Computed values

crystal; case; functional; energy of the slab's highest occupied electronic state, with the vacuum level at zero [eV]; LUMO energy of the slab with respect to the vacuum level [eV]
SiO2(0001) (α-quartz) with a surface hydroxyl density of 9.7 nm⁻² in the form of geminal silanols; A = 1.44 nm² per surface cell; r²SCAN+rVV10; -8.36; -1.91
Cl-substituted m-ZrO2(-111), initially bare, with 0.8 O per nm² removed and 2 Cl added for each; A = 1.33 nm² per surface cell; r²SCAN+rVV10; -7.20; -3.13